When the reaction Ir(C2H4)2(Cp)* + O* → Ir(cyclo[CCHCHCHCH])(C2H4)2* + OH* on Ir(111) is calculated with optB88-vdW//rev-vdW-DF2 (remark: this method puts whole depositions too far uphill), the reaction energy with each species adsorbed separately is -2.27 eV.

We ran RPBE//r2SCAN+rVV10 on the etch step (*Si)2(*SiF)SiF → (*Si)2SiF2 + *Si (F moving from its neighbour; once the site has reacted with 1 F2) on bare Si(100), with buckled dimers (p(2×2)) (1.18 nm² cell) (remark: not checked against measurements; other bonds change too) and found that its reaction energy (to the product, at the best site found) is 1.49 eV.

We ran optB88-vdW//rev-vdW-DF2 on the reaction tmeda* → CH3N(CH3)CH2CHN(CH3)CH3* + H* on Ni(111) (tmeda: tetramethylethylenediamine) (remark: not checked against measurements) and found that its reaction energy with each species adsorbed separately is -0.15 eV.

When the reaction SiCl4* → SiCl3* + Cl* on Rh(211) is calculated with optB88-vdW//rev-vdW-DF2 (remark: not checked against measurements), the reaction energy with each species adsorbed separately is -2.01 eV.